{"compound": "monoclinic ZrTi3Si8", "space_group": "Cm", "system": "neutral missing Ti atom (site 1 of 2), 24-atom cell", "method": "DFT (PBEsol)", "density of states within about 0.4 eV of the Fermi level [states/eV per atom]": 0.309}
{"compound": "trigonal Mo3CrN4", "space_group": "P-3m1", "system": "neutral O in an interstitial position, 32-atom cell", "method": "BLYP", "density of states within about 0.4 eV of the Fermi level [states/eV per atom]": 0.439, "spin polarisation near the Fermi level [%]": 3.79, "net spin moment of the cell [μB]": 0.269, "largest spin moment on one atom [μB]": 1.698}
{"compound": "triclinic HfTaCN", "space_group": "P1", "system": "Bi substitutional on Hf (site 2 of 3), 1 in 6", "method": "r²SCAN+SOC", "density of states within about 0.4 eV of the Fermi level [states/eV per atom]": 0.268}
{"compound": "Ti8N5", "space_group": "P-4m2", "system": "F substituting for N (site 2 of 4), 1 in 10", "method": "r2SCAN meta-GGA", "density of states within about 0.4 eV of the Fermi level [states/eV per atom]": 0.595}
{"compound": "orthorhombic SrCu2O3", "space_group": "Pmmn", "system": "N substitutional on O (6-fold site), 16.7% N", "method": "DFT (PBEsol)", "density of states within about 0.4 eV of the Fermi level [states/eV per atom]": 0.387}
{"compound": "TiSeS", "space_group": "P-3m1", "system": "neutral Se vacancy, 24-atom cell", "method": "optB88-vdW", "remark": "doubtful", "density of states within about 0.4 eV of the Fermi level [states/eV per atom]": 0.425}
{"compound": "monoclinic NbWTi2O8", "space_group": "Pm", "system": "neutral missing O atom (site 4 of 8), 24-atom cell", "method": "r2SCAN meta-GGA", "density of states within about 0.4 eV of the Fermi level [states/eV per atom]": 0.322}
{"compound": "hexagonal NiPdGe", "space_group": "P-62m", "method": "AM05", "remark": "doubtful", "density of states within about 0.4 eV of the Fermi level [states/eV per atom]": 0.420}
{"compound": "rhombohedral WSiC2", "space_group": "R3m", "system": "Al substitutional on Si, 1 in 7", "method": "r2SCAN meta-GGA", "density of states within about 0.4 eV of the Fermi level [states/eV per atom]": 0.339}
{"compound": "HfNbC2", "space_group": "P3m1", "method": "DFT (PBEsol)", "density of states within about 0.4 eV of the Fermi level [states/eV per atom]": 0.430}
{"compound": "orthorhombic Ti3MoSi4", "space_group": "Pmmm", "system": "Nb substitutional on Mo, under -1.5% of biaxial strain in the (010) plane (on the ordered crystal's own axes), 1 in 4", "method": "DFT (PBEsol)", "density of states within about 0.4 eV of the Fermi level [states/eV per atom]": 0.598}
{"compound": "tetragonal WMoN", "space_group": "I41md", "system": "B substitutional on N, 25% B", "method": "DFT (PBEsol)", "density of states within about 0.4 eV of the Fermi level [states/eV per atom]": 0.481}
{"compound": "hexagonal Ge3C", "space_group": "P63mc", "method": "GFN1-xTB (tight binding)", "density of states within about 0.4 eV of the Fermi level [states/eV per atom]": 0.140}
{"compound": "orthorhombic Ta3NbC4", "space_group": "Cmmm", "system": "neutral missing Nb atom, 32-atom cell", "method": "DFT (PBE)", "density of states within about 0.4 eV of the Fermi level [states/eV per atom]": 0.308}
{"compound": "LiTiO2", "space_group": "I41/amd", "system": "Pb substituting for Li, 12.5% Pb", "method": "DFT (PBE)", "density of states within about 0.4 eV of the Fermi level [states/eV per atom]": 0.415}
{"compound": "hexagonal WC", "system": "O substitutional on C, under -1.5% of biaxial strain in the (0001) plane, 1 in 18", "method": "DFT (PBEsol)", "density of states within about 0.4 eV of the Fermi level [states/eV per atom]": 0.105}
{"compound": "hexagonal Ta2NbN3", "space_group": "P-62c", "method": "DFT (PBE)", "density of states within about 0.4 eV of the Fermi level [states/eV per atom]": 0.117, "shear modulus (Hill average) [GPa]": 178.8, "Young's modulus (Hill average) [GPa]": 447.1, "elastic constant C11 [GPa]": 516.2, "elastic constant C12 [GPa]": 208.0, "elastic constant C13 [GPa]": 150.1}
{"compound": "tetragonal AlCo", "space_group": "P4/mmm", "method": "DFT (PBEsol)", "density of states within about 0.4 eV of the Fermi level [states/eV per atom]": 0.421}
{"compound": "alpha-ZrSi", "space_group": "Pnma", "system": "neutral missing Si atom, 32-atom cell", "method": "LAK", "density of states within about 0.4 eV of the Fermi level [states/eV per atom]": 0.416}
{"compound": "monoclinic TiNbAl6", "space_group": "C2/m", "system": "Ge substitutional on Al (next to 8 Al, 1 Nb and 3 Ti), 1 in 18", "method": "r²SCAN+D3(BJ)", "density of states within about 0.4 eV of the Fermi level [states/eV per atom]": 0.252}
{"compound": "NbMoS3Se", "space_group": "P3m1", "system": "As substituting for Se, 1 in 4", "method": "DFT-LDA", "density of states within about 0.4 eV of the Fermi level [states/eV per atom]": 0.406}
{"compound": "tetragonal CaBi2Pb", "space_group": "P4/mmm", "system": "Ag substitutional on Pb, 12.5% Ag", "method": "DFT-LDA", "density of states within about 0.4 eV of the Fermi level [states/eV per atom]": 0.457}
{"compound": "C15 ScIr2", "space_group": "Fd-3m", "method": "LAK", "density of states within about 0.4 eV of the Fermi level [states/eV per atom]": 0.686}
{"compound": "ZrNbF6", "space_group": "Fm-3m", "system": "neutral Zr vacancy, 32-atom cell", "method": "DFT (PBE)", "density of states within about 0.4 eV of the Fermi level [states/eV per atom]": 0.551}
{"compound": "body-centered cubic W", "system": "substitutional Nb dopant, 3.12% Nb", "method": "DFT (PBEsol)", "remark": "doubtful: the k-mesh, or the interpolation on it, may be too coarse", "density of states within about 0.4 eV of the Fermi level [states/eV per atom]": 0.458}
{"compound": "ThSc3As4", "space_group": "Pm-3m", "system": "Sn substituting for As (next to 6 Sc), 25% Sn", "method": "PBEsol+SOC", "density of states within about 0.4 eV of the Fermi level [states/eV per atom]": 0.319}
{"compound": "A15 V3Sn", "method": "WC", "remark": "doubtful", "density of states within about 0.4 eV of the Fermi level [states/eV per atom]": 1.234}
{"compound": "Hf2CN", "space_group": "Pm", "system": "V substituting for Hf (site 1 of 6), 8.33% V", "method": "DFT (PBEsol)", "density of states within about 0.4 eV of the Fermi level [states/eV per atom]": 0.270}
{"compound": "C15 TiCo2", "space_group": "Fd-3m", "method": "TPSS", "density of states within about 0.4 eV of the Fermi level [states/eV per atom]": 1.400}
{"compound": "IrCu2Al3", "space_group": "Cmmm", "system": "neutral Ir vacancy, 24-atom cell", "method": "DFT (PBEsol)", "density of states within about 0.4 eV of the Fermi level [states/eV per atom]": 0.243}
{"compound": "FeNiTlS2", "space_group": "I-4m2", "method": "SCAN", "remark": "not the ground state", "density of states within about 0.4 eV of the Fermi level [states/eV per atom]": 0.673, "spin polarisation near the Fermi level [%]": -0.23, "largest spin moment on one atom [μB]": 2.725}
{"compound": "trigonal TaWS2Se2", "space_group": "P3m1", "system": "vanadium substitutional on Ta, 1 in 4", "method": "DFT (PBEsol)", "density of states within about 0.4 eV of the Fermi level [states/eV per atom]": 0.347, "spin polarisation near the Fermi level [%]": -3.89, "net spin moment of the cell [μB]": 1.362, "largest spin moment on one atom [μB]": 0.719}